Task: estimate the r²SCAN+D3(BJ) result for TaY$_{3}$S$_{7}$ (space group Cmcm).
Answer: computed band gap 1.09 eV

Task: estimate the GGA-PBEsol result for Ti6CuTe2 (space group P-62m).
Answer: computed band gap 0.00 eV

Task: estimate the MACE-MPA-0 (machine-learned potential) result for SnCu$_{2}$Pd$_{2}$ (space group I4mm) (remark: without LO-TO splitting).
Answer: highest zone-center phonon 172 cm-1

Task: estimate the OFR2 result for TaAs$_{2}$ (space group P6$_{4}$22).
Answer: computed band gap 0.00 eV

Task: estimate the r²SCAN result for Ag$_{4}$ICl$_{3}$ (space group Pm-3m).
Answer: density 5.914 g/cm³, mean distance to the nearest neighbour 2.857 Å, lattice constant a 5.715 Å, mean distance from Cl to its 6 nearest neighbours 2.857 Å and mean distance from I to its 6 nearest neighbours 2.857 Å

Q: What does GGA-PBEsol give for ZrHgCu$_{2}$Se$_{2}$Te$_{2}$ (space group Fmm2) (+1% (100) biaxial strain)?
A: The energy relative to the unstrained cell is 1.327 meV/atom and the mean in-plane stress, positive in tension is 0.808 GPa.

Q: What does LDA give for Zn$_{2}$SrBa$_{3}$As$_{2}$Sb$_{2}$ (space group Pm)?
A: The energy of mixing from Ba2ZnAsSb and Sr2ZnAsSb in the P21/m structure is 3.575 meV/atom.

Task: estimate the r²SCAN result for LaCaS$_{2}$ (space group P4/mmm).
Answer: density 4.120 g/cm³, mean distance to the nearest neighbour 2.901 Å, lattice constant a 4.102 Å, lattice constant c 5.822 Å and mean distance from the La site to its 6 nearest neighbours 2.904 Å